Formula & Symmetry & Theory & Result \\
\hline
cubic Mg3Ni2Al & Fd-3m & DFT-r2SCAN & formation energy -0.32 eV per atom \\
cubic MnFe6Ga & Fm-3m & DFT-r2SCAN & formation energy 0.00 eV per atom \\
EuBrCl & Pnma & DFT-r2SCAN & magnetic moment 2.33 μB per atom \\
tetragonal Rb2KCdF5 & P4/mmm & PBE0 & calculated band gap 6.58 eV \\